First-principles data

gas-phase dissociative ionization e⁻ + ZnMe(SMe) → ZnMe⁺ + SMe + 2 e⁻ by ωB97M-V//ωB97X-D3(BJ) (remark: not checked against measurements) -> thermodynamic threshold energy at 0 K 10.64 eV
amorphous In-Zn-O with In:Zn = 1:1, O atom (bonded to 2 In and 2 Zn; 2.80 Å from the defect) at interstitial H (charge -1; as H on metal; nearest metals Zn at 1.7 Å, In at 1.8 Å, Zn at 2.5 Å, In at 2.8 Å and Zn at 3.3 Å) by LAK on r2SCAN geometries (remark: such values missed their lab check; a learned potential made the glass; usually not the lowest form at this charge; the sign means little, as η is near 1) -> ¹⁷O quadrupole coupling constant (C_Q) -3.08 MHz
H transfer from CH₃OH* to hfac* to form Hhfac* and CH₃O* on the Ru(0001) surface, Hhfac: hexafluoroacetylacetone (enol), hfac: hexafluoroacetylacetonate by RPBE//rev-vdW-DF2 (remark: a lower minimum lies just before the saddle) -> barrier height from the separately adsorbed reactants 0.33 eV
Ta (Im-3m), in tension along [111], other stresses relaxed by r2SCAN meta-GGA (remark: the structure may change to another form before the highest stress; past the first instability in r2SCAN) -> lowest phonon frequency at 22.5% tensile strain (small-supercell wavevectors, translational modes excluded, negative if imaginary) -1.11 THz, lowest phonon frequency at 25% tensile strain (small-supercell wavevectors, translational modes excluded, negative if imaginary) -1.50 THz, lowest phonon frequency at 27.5% tensile strain (small-supercell wavevectors, translational modes excluded, negative if imaginary) -1.69 THz, lowest phonon frequency at 32.5% tensile strain (small-supercell wavevectors, translational modes excluded, negative if imaginary) -1.78 THz
Li2CdSn (Fm-3m), r2SCAN structure by HSE06 hybrid DFT (remark: the lattice has imaginary phonons at 295 K in one or more functionals) -> ⟨vF⟩ 11.4 ×10⁵ m/s
nitrogen-doped polar orthorhombic ZrO₂ (space group Pca2_1), N on 3.12% of anion sites, compensating V_O on 1.56% of O sites, (001) film at +2% biaxial strain, Zr32O61N2 cell, single domain, axis 1 the long one and 3 along the polarization as counted from fluorite by DFT (PBEsol) (remark: not checked against measurements) -> piezoelectric modulus d33,f of a laterally clamped film along the surface normal -5.31 pm/V
low quartz (SiO₂), nearest-neighbor Sn_Si–Hᵢ pair, charge -1, C1 symmetry by PBEsol at r2SCAN's lattice -> H-O bond distance at the defect in the 72-site cell with one k-point 1.016 Å, r(H···O) (defect H to nearest acceptor it faces, 72-site cell, 1×1×1 k-mesh) 1.476 Å
perovskite NaTaO3, (001) film at -2% biaxial strain, space group Pnma by DFT (PBEsol) (remark: not checked against measurements) -> elastic strain energy relative to the stress-free state 44.2 meV per formula unit, average in-plane stress (tensile positive) -6.1 GPa
an O vacancy holding two H in amorphous In-Ga-Zn oxide (In:Ga:Zn = 3:1:2), mean over sites by HSE06 hybrid DFT (remark: a learned potential made the glass; not checked against measurements) -> ΔE per H for filling the vacancy from H₂(g), q = 0 (empty) → 0 (filled), EF = E_CBM (negative = favorable) 0.33 eV, ΔE per H for filling the vacancy from H₂(g), q = +2 (empty) → 0 (filled), EF = E_CBM (negative = favorable) 0.34 eV
sinoite (Si₂N₂O), nearest-neighbor N_O–Hᵢ pair, charge 0, atom: N with 1 H at 1.02 Å and 2 Si at 1.71 Å, part of the defect by HSE06 ΔSCF on r2SCAN geometries (remark: such values missed their lab check) -> change in nitrogen 1s binding energy from its perfect-crystal value 0.05 eV
baddeleyite-type HfO₂, nearest-neighbor Al_Hf–Hᵢ pair, charge 0, C1 symmetry, local vibrational mode: the 2nd highest of 2, a bend or wag of H across its bond to O by RPBE at r2SCAN's lattice -> harmonic vibrational wavenumber 998 cm^-1
amorphous InGaZnO₄ cooled from the melt at 3 K/ps, Zn atom (neighbours O at 1.87, 1.89, 2.13 and 2.18 Å; nearest metal Zn at 2.85 Å; 2.38 Å from the defect) at an O vacancy (charge +2; the missing O was bonded to 1 In, 2 Ga and 1 Zn; nearest metals In at 2.2 Å, Zn at 2.4 Å, Ga at 2.5 Å, Ga at 2.8 Å and In at 3.1 Å) by LAK on r2SCAN geometries (remark: such values missed their lab check; a learned potential made the glass; the sign means little, as η is near 1) -> C_Q(⁶⁷Zn) -40.6 MHz, asymmetry ηQ of the quadrupole coupling tensor 0.91
ordered Hf₀.₅Zr₀.₅O₂ (Cmmm), Fe_Hf, with the pure elements as reservoirs by r2SCAN with HSE06 band edges (remark: not checked against measurements) -> defect formation enthalpy with the Fermi energy at midgap 6.91 eV, most stable charge state with the Fermi level at midgap -1 e
amorphous Ga-Zn-O with Ga:Zn = 1:2, O atom (bonded to 4 Zn at 1.94 to 2.13 Å), defect-free, quenched sample 1 by LAK on r2SCAN geometries (remark: such values missed their lab check; a learned potential made the glass) -> ¹⁷O quadrupole coupling constant (C_Q) 3.65 MHz
monolayer of NbOBr₂ isostructural with NbOI₂, at -4% biaxial strain, in a form with no polar shift, on the polar form's lattice by DFT (PBEsol) (remark: not checked against measurements; it has no polar well) -> total energy minus that of the polar form 0.0 meV per 8-atom cell
Σ19 (116)[1-10] symmetric tilt grain boundary in fcc Ir by r2SCAN + Landauer transport (remark: this method missed its lab check; may include another fault beside the boundary; may depend on the cell's size) -> Sharvin-corrected specific resistance 0.647 fΩ m², mean electron reflectance 57.0 %, Landauer G/A 0.8809 ×10¹⁵ S/m²